Calculated properties

α-cristobalite SiO$_2$(101) slab bearing 4.9 single silanols (≡Si-OH) per square nanometer of surface, band of the O-H stretch of weakly hydrogen-bonded OH bonded to Si (one mode per cell) at the reacting site after the step Zn-O-H* + Hf(NMe2)4 → Zn-O-Hf(NMe2)3* + HNMe2 (earlier: ZnMe2 binds at O-H and loses Me as CH4, then H2O replaces the grafted group's Me with OH, releasing CH4), A$_{cell}$ = 1.6 nm² by r2SCAN+rVV10 (remark: such values missed their lab check in r2SCAN+rVV10; the product may have lower forms; rough for a hydrogen-bonded group) -> anharmonic wavenumber (Morse estimate) 3421 cm-1
hydroxylated ($\bar{1}$11) face of monoclinic-phase HfO$_2$ with singly coordinated OH at 2.3 nm⁻² and bridging OH at 2.3 nm⁻², band of the O-H stretch of hydrogen-bonded OH bonded to two Hf (one mode per cell) at the reacting site after the step O-H* + SiH3(NSi2H6) → O-SiH3* + disilazane, A$_{cell}$ = 1.3 nm² by r2SCAN+rVV10 (remark: such values missed their lab check in r2SCAN+rVV10; the product may have lower forms; rough for a hydrogen-bonded group) -> anharmonic wavenumber (Morse estimate) 2956 cm-1